First-principles data

Q: What does GFN1-xTB (tight binding) give for InGaN2 [Pmc2_1]?
A: The atomic volume is 14.9 Å³/atom.